vdW-DF2 predicts that ordered Ti4Al2.5Ga0.5 (Immm) (remark: doubtful: it includes the strain energy of another functional's geometry) has an enthalpy of mixing ΔH_mix from the P6/mmm end members Ti4Al3 and Ti4Ga3 of -4.450 meV/atom.